Calculated properties

* AsBiCoO5 (space group P-1): HISS calculated largest energy gap near the Fermi level 4.994 eV, calculated HOMO-LUMO gap 4.994 eV, maximum local spin moment 2.715 μB
* In6SSe5 (space group P3m1), Cl-for-S substitution, 1/4 substitution: MS1 (remark: doubtful: the moment doesn't fit the electron count, so bands are partly filled on this k-mesh) calculated largest energy gap near the Fermi level 0.604 eV, calculated HOMO-LUMO gap 0.000 eV